Crystal; Symmetry; Case; Theory; Remark; Energy change of the overall reaction per etched atom [eV]
fluorinated rutile SnO2 (110) facet with 9.3 × 10¹⁴ F atoms/cm²; -; reaction Sn* + 4 F* + HBr(g) → Sn vacancy + SnF3Br(g) + HF(g) at a top Sn atom (originally bonded to 5 O and 1 F), 1.29 nm² surface cell; HSE06-D3(BJ)//r2SCAN+rVV10; "r2SCAN+rVV10 missed its lab check on which materials etch; sensitive to the slab's thickness"; 5.03
SnF4 (bulk); I4/mmm; etch reaction SnF4(s) + 3 CH3COOH(g) → SnF(CH3COO)3(g) + 3 HF(g); ωB97M-V//r2SCAN+rVV10; only r2SCAN+rVV10 has a lab check's verdict; 1.27